amorphous SiO$_{2}$ bearing 4.1 OH groups per square nanometer, C atom (in C7H9O2Si; bonded to 3 H and O) of the adsorbed product of the step O-SiPh(OMe)2* + H2O → O-SiPh(OH)(OMe)* + MeOH (earlier: SiPh(OMe)3 binds at O-H and loses OMe as MeOH), coverage 0.69 per nm²
functional: HSE06 ΔSCF on r2SCAN+rVV10 geometries
remark: not checked against measurements; one small patch, and a learned potential made the glass; the surface is metastable, as it has a lower form; the product may have lower forms
core-level C 1s binding-energy shift (relative to C bonded to 3 H and O in gaseous SiPh(OMe)3): 0.29 eV

VSi2 (P6222), Si on V's site paired with one V vacancy
functional: RPBE
remark: the same calculation in r2SCAN missed its lab check on diffusion in compounds; a lower path may exist; uses lower magnetic states in which it wasn't relaxed
basal-plane migration energy: 4.24 eV
basal-plane diffusion activation energy Q, E$_{f}$ + E$_{m}$, stoichiometric composition at 300 °C: 9.05 eV
E$_{m}$ along c: 4.18 eV
defect formation energy plus migration barrier along the c axis, stoichiometric crystal at 300 °C: 8.99 eV

a-In–Ga–Zn–O with cation ratio In:Ga:Zn = 5:1:3, Ga atom (bonded to 4 O at 1.83 to 1.86 Å), defect-free, quenched sample 2
functional: DFT (r2SCAN)
remark: such values missed their lab check; a learned potential made the glass
⁷¹Ga quadrupole coupling constant (C_Q): 10.6 MHz
quadrupole asymmetry parameter η: 0.60

Al3Sc (Pm-3m), Sc on Al's site at the superlattice intrinsic stacking fault on (111), with a shift of 1/3[-1-12]
functional: DFT (r2SCAN)
remark: not checked against measurements
ΔE$_{seg}$ (site adjacent to the fault plane, nearest position, negative = segregation favored): -0.120 eV
ΔE$_{seg}$ (most favorable site near the fault, negative = segregation favored): -0.171 eV
Δγ per 1% of sites (dilute random solution estimate): -15.9 mJ/m²

gas-phase reaction PH2(SiH3) → PH2 + SiH3
functional: ωB97M(2)//PBE0-D3(BJ)
DH_298 (bond dissociation enthalpy): 301.0 kJ/mol

a-In–Ga–Zn–O with cation ratio In:Ga:Zn = 1:1:2, O atom (neighbours Ga at 1.88 Å (which has 4 O), In at 2.09 Å (6 O), In at 2.16 Å (5 O); 2.43 Å from the defect) at interstitial H (charge -1; as H on metal; nearest metals Ga at 1.6 Å, Ga at 2.4 Å, In at 2.4 Å, Zn at 2.5 Å and Zn at 3.2 Å)
functional: LAK on r2SCAN geometries
remark: such values missed their lab check; a learned potential made the glass; usually not the lowest form at this charge
¹⁷O C_Q: 3.07 MHz
quadrupole asymmetry parameter η: 0.42

m-phase HfO$_{2}$(010) film between TiN(001) contacts, Hf atom (bonded to 6 O at 1.99 to 2.26 Å and 1 N at 2.69 Å; 2.7 Å into the monoclinic HfO2(010) from the electrode's outer plane) in a stack
functional: PBEsol ΔSCF on r2SCAN geometries
remark: atoms' shifts narrowly missed their lab check; one small model of the interface; the stack has a lower, rebuilt form; a final state screened by an electron from the metal, up to 1 eV under the poorly screened one; the oxide's binding energies are probably too high
ΔE$_{B}$(Hf 4f) relative to HfF$_{4}$ vapor (solid referred to the Fermi level, vapor to the vacuum level): -8.25 eV

silicon carbide (F$\bar{4}$3m), intrinsic Frank partial, Burgers vector 1/3⟨111⟩, line along ⟨110⟩, fault plane (111), lowest core structure found, dipole array with cores 13 Å apart
functional: DFT (r2SCAN)
remark: not checked against measurements
lower bound of the signed atomic volume change (Voronoi, vs. bulk) at the carbon core: -8.9 %
upper limit of the per-atom Voronoi volume change with respect to the perfect crystal, C core: 20.8 %

gas-phase oxidative addition Ir(MeCp) + H2O → IrH(MeCp)(OH)
functional: ωB97M-V//ωB97X-D3(BJ)
remark: this method missed its lab check on activation energies; strong spin-orbit coupling is left out
Δ‡H at 298 K (triplet PES, referenced to separated reactants): -29.5 kJ/mol

β-Ga2O3 (C2/m), vacancy of Ga next to a vacancy of O, charge -1, on the Ga site with 4 O at 1.84 to 1.87 Å, the Ga site with 4 O at 1.84 to 1.87 Å, the O site with 3 Ga at 1.84 to 1.94 Å and the Ga site with 4 O at 1.84 to 1.87 Å
functional: DFT (r2SCAN)
remark: such values missed their lab check
O 1s binding energy shift from the defect-free crystal in the initial-state approximation, for one atom 3.9 Å from the defect centre (lower value of 2 site types at this distance): -0.95 eV
O 1s BE(defective) − BE(pristine), initial state only, single atom, higher-valued of 2 kinds of site at 3.9 Å from the defect centre: -0.84 eV
initial-state O 1s BE shift vs. pristine bulk (one atom, 5.6 Å from defect center): -1.72 eV
initial-state O 1s BE shift vs. pristine bulk (one atom, 6.5 Å from defect center): 0.49 eV

intermetallic LaIr$_{2}$ (Fd$\bar{3}$m), r2SCAN structure
functional: hybrid DFT (HSE06)
Fermi velocity averaged over the Fermi surface: 5.21 ×10⁵ m/s

a shorted capacitor of wurtzite AlN (0001) between WSi2(110) electrodes, 8 cation planes thick, tetragonal WSi2 strained to fit the film, abrupt single-domain model
functional: r2SCAN+rVV10
remark: not checked against measurements; an electrode reconstructed
out-of-plane electric field E$_{z}$ inside the film (negative if antiparallel to P): 1.8 MV/cm

HfO$_{2}$ with the monoclinic P21/c structure and dual cation substitution by Y (9.38%) and P (9.38%), stress-free, one quasi-random Hf26Y3P3O64 cell
functional: r2SCAN+rVV10
volumetric mass density: 8.889 g/cm3
effective phonon frequency of the polar modes: 333 cm^-1

reaction Ru(CH$_{3}$)Cl(CO)$_{3}$* + H* → RuCl(CO)$_{3}$* + CH$_{4}$* on Al-terminated RuAl(100)
functional: harmonic transition-state theory on optB88-vdW//rev-vdW-DF2
remark: the same calculation in rev-vdW-DF2 missed its lab check on barriers
lg(k$_{f}$/s⁻¹) at 200 °C, site-normalised, unit coverages: 1.5
lg(k$_{f}$/s⁻¹) at 300 °C, site-normalised, unit coverages: 3.5
lg(k$_{f}$/s⁻¹) at 400 °C, site-normalised, unit coverages: 4.9
lg(k$_{rev}$/s⁻¹) at 300 °C, site-normalised, unit coverages: -5.2

cleavage of hydrogen from surface-bound CH$_{3}$CC, with CH$_{2}$CC and H both staying adsorbed, on θ-CuAl$_{2}$(001) terminated by aluminum
functional: r2SCAN+rVV10//rev-vdW-DF2
remark: not checked against measurements; the surface itself rearranges
Δ$_{r}$E for separately adsorbed species: 0.10 eV

zinc blende gallium arsenide, B–H complex (B$_\text{Ga}$–H$_\text{i}$), in its lowest form at each charge
functional: hybrid DFT (HSE06)
ΔE$_{f}$ (q = +1, E$_{F}$ = E$_{VBM}$) at a hydrostatic volume change ΔV/V$_{0}$ = -1.5%: -65 meV
ΔE$_{f}$ (q = +1, E$_{F}$ = E$_{VBM}$) at a hydrostatic volume change ΔV/V$_{0}$ = +1.5%: 62 meV
E$_{f}$(ε) − E$_{f}$(0) for charge state q = +1 with E$_{F}$ at the VBM, biaxial strain ε = -2% in the (001) plane, most favorable orientation: -51 meV
E$_{f}$(ε) − E$_{f}$(0) for charge state q = +1 with E$_{F}$ at the VBM, biaxial strain ε = +2% in the (001) plane, most favorable orientation: 181 meV
strain-induced shift in formation energy for the lowest-energy defect orientation, uniaxial stress along [110], -1% strain, q = +1, E$_{F}$ = E$_{VBM}$: 20 meV
strain-induced shift in formation energy for the lowest-energy defect orientation, uniaxial stress along [110], +1% strain, q = +1, E$_{F}$ = E$_{VBM}$: 20 meV

InP:C (F-43m, N_C = 6.1×10²⁰ cm⁻³, 3.12% of P sites), periodic array of neutral dopants, at the undoped r2SCAN+rVV10 lattice, no spin-orbit coupling
functional: DFT (r2SCAN)
remark: the same calculation in HSE06 missed its lab check
energy upshift ΔE of the fundamental absorption edge: 0.207 eV
hole Drude effective mass: 0.525 m₀
bare free-carrier plasmon energy: 1.27 eV

gaseous IrF(CO)3⁺, doublet, cation of: tricarbonylfluoroiridium
functional: ωB97X-D3(BJ)
ZPE correction: 0.749 eV
smallest harmonic wavenumber: 64 cm^-1
harmonic wavenumber of the highest-frequency mode: 2363 cm^-1

surface reaction CHNH(a) → CNH(a) + H(a) on the N termination of ε-TaN(10$\bar{1}$1)
functional: rev-vdW-DF2
remark: this method missed its lab check
E$_{a}$ from the adsorbed reactant: 1.56 eV

alpha-beryllium oxide, S atom occupying an O lattice site (S$_\text{O}$)
functional: G0W0 from r2SCAN + r2SCAN relaxation energies
remark: the host's gap may be too narrow; the carriers probably lie mostly on the host's atoms; not converged with the cell's size; not checked against measurements
E(+1/0) - E$_{VBM}$: 2.19 eV

clean Mo(110) vs. a-Si$_{3}$N$_{4}$ bearing 4.3 NH$_{2}$/nm² and 4.3 NH/nm², initial uptake of MoCl5 after the inhibitor 1-hexyne (100 Pa; a full layer wherever it stays), precursor at 10 Pa
functional: transition-state theory on optB88-vdW//r2SCAN+rVV10 (no better than guessing on published processes)
remark: r2SCAN+rVV10 missed its lab check on sticking probabilities; first steps on ideal surfaces, not a film's selectivity; one patch of a glass that a learned potential made; the slab has a lower form; this approach missed its lab check on selectivity; uptake on Mo(110) may be too low; uptake on Si3N4 may be too high
orders of magnitude by which uptake on Mo(110) is faster than on Si$_{3}$N$_{4}$ at 250 °C: -32.1
orders of magnitude by which uptake on Mo(110) is faster than on Si$_{3}$N$_{4}$ at 400 °C: -26.0
orders of magnitude by which uptake on Mo(110) is faster than on Si$_{3}$N$_{4}$ at 550 °C: -21.7

single Re atom on free-standing monolayer 1H-TaS$_{2}$ with a single Ta vacancy
functional: RPBE on rev-vdW-DF2 geometries
remark: not checked against measurements; the top is a crossing of two electronic states; leaving the opening costs more
penetration barrier through the sheet from the most stable site: 5.77 eV

InGaZnO$_{4}$ (amorphous), O atom (bonded to 3 In and 1 Zn; to 3 In and 1 Ga without the defect; 3.47 Å from the defect) at interstitial H (charge -1; as a hydroxyl; nearest metals Zn at 2.3 Å, Ga at 2.3 Å, In at 2.6 Å, Ga at 2.7 Å and Ga at 3.2 Å)
functional: HSE06 on r2SCAN geometries
remark: such values missed their lab check; a learned potential made the glass; it may ionize in a larger cell; metals trap two of the electrons, and in HSE06 such forms are almost never as stable as charge +1; includes a lasting rearrangement of the glass; the sign means little, as η is near 1
¹⁷O C_Q: -2.26 MHz

1,2,4-triazole adsorbed on Co(0001), with a full layer of H in fcc hollows, coverage 1.19 per nm², intact
functional: vdW-DF2
remark: not checked against measurements
binding energy to the surface (negative if bound): -0.35 eV

polar orthorhombic (Pca21) Hf0.5Zr0.5O2 with Be on 6.25% of the cation sites and compensating vacancies on 3.12% of the O sites, stress-free, one quasi-random Hf15Zr15Be2O62 cell, single domain, axis 1 the long one and 3 along the polarization as counted from fluorite
functional: r2SCAN+rVV10
remark: not checked against measurements
stiffness tensor element c$_{11}$: 332 GPa
stiffness tensor element c$_{22}$: 380 GPa
stiffness tensor element c$_{33}$: 397 GPa
stiffness tensor element c$_{23}$: 132 GPa
stiffness tensor element c$_{13}$: 111 GPa
stiffness tensor element c$_{12}$: 131 GPa

vapor-phase conversion of SiF$_{4}$ and AlH$_{3}$ into SiHF$_{3}$ and AlH$_{2}$F by exchange of ligands
functional: transition-state theory with Eckart tunneling on ωB97M-V//ωB97X-D3(BJ)
remark: not checked against measurements; overstated, as the saddle lies below the reactants
log10 of the high-pressure-limit rate constant (cm³ molecule⁻¹ s⁻¹) at 100 °C: -12.5
log10 of the high-pressure-limit rate constant (cm³ molecule⁻¹ s⁻¹) at 200 °C: -12.6
log10 of the high-pressure-limit rate constant (cm³ molecule⁻¹ s⁻¹) at 300 °C: -12.6
log10 of the high-pressure-limit rate constant (cm³ molecule⁻¹ s⁻¹) at 400 °C: -12.6

amorphous TiO$_{2}$ surface bearing 4.1 OH groups per nm², reaction O-H* + SiMe3(NMe2) → O-SiMe3* + HNMe2 (SiMe3(NMe2) = (dimethylamino)trimethylsilane), 1.46 nm² cell
functional: HSE06-D3(BJ)//r2SCAN+rVV10
remark: r2SCAN+rVV10 missed its lab check on barriers; one patch of a glass that a learned potential made
transition-state energy relative to the adsorbed state: 0.36 eV
ΔE‡ relative to the separated reactants: -0.92 eV

otherwise H-covered Si(001)-2×1, band of the symmetric Si-H stretch of SiH2 bonded to Cl and Sn (one mode per cell) at the reacting site after the step SiH2Cl2(g) → SiH2Cl* + Cl* (at the two atoms of one dimer (bare Si and bare Sn)), 2.4 nm² cell
functional: rev-vdW-DF2
remark: not checked against measurements; the product may have lower forms
out-of-plane IR intensity per cell: 11 km/mol

first transition state in the aqueous cleavage of the B-O bond of [B(OH)3-OSiH3]⁻ (a cluster model of borosilicate glass) by OH⁻, 3 further explicit waters, etchant at 1 mol/L, dissociative path; at this point: B-O breaks
functional: ωB97M-V/SMD//B3LYP-D4
remark: continuum solvation is poor at so high a charge
Wiberg bond order between the central B and the leaving O: 0.27
charge of the central B in Knizia's intrinsic atomic orbital scheme: 0.88 e
IAO charge on the leaving O: -1.00 e

amorphous In-Zn oxide (In:Zn = 1:2), O atom (bonded to 3 In and 1 Zn; to 2 In and 1 Zn without the defect; 2.90 Å from the defect) at an O vacancy (charge 0; the missing O was bonded to 2 In and 2 Zn; nearest metals In at 2.0 Å, Zn at 2.0 Å, Zn at 2.1 Å, In at 2.4 Å and Zn at 3.4 Å)
functional: DFT (r2SCAN)
remark: not checked against measurements; a learned potential made the glass; it may ionize in a larger cell; with the core hole its sign may differ
O 1s binding energy shift without final-state effects, relative to the O average in the defect-free film: 0.14 eV
O 1s BE shift (initial state only, same atom, defective minus pristine): 0.36 eV

the gas-phase dissociative electron attachment e⁻ + AlCpCl → AlCp + Cl⁻
functional: PBE0-D3(BJ)//ωB97X-D3(BJ)
remark: not checked against measurements
thermochemical threshold at 0 K: -0.64 eV

amorphous In-Ga-Zn oxide (In:Ga:Zn = 3:2:1), Zn atom (bonded to 4 O; 3.41 Å from the defect) at interstitial H (charge -1; as H on metal; nearest metals In at 1.7 Å, Zn at 2.8 Å, In at 3.1 Å, Ga at 3.2 Å and Ga at 3.2 Å)
functional: LAK on r2SCAN geometries
remark: such values missed their lab check; a learned potential made the glass; usually not the lowest form at this charge
C_Q(⁶⁷Zn): 22.9 MHz